{"formula": "bixbyite In₂O₃", "sg": "Ia-3, no. 206", "case": "Zn-for-In substitution next to an In monovacancy, on the In site with 6 O neighbours at a mean 2.18 Å and the In site with 6 O neighbours at a mean 2.19 Å, net spin 3 μB at charge +1 and 2 μB at charge 0", "xc": "HSE06", "remark": "the same atoms are lower as another defect; the spin is unsure; the carrier changes its orbital on the way; the host also self-traps holes; such barriers missed their lab check, and real ones can be far lower", "non-radiative hole-capture barrier by Marcus theory, starting from charge state 0 [eV]": 0.01}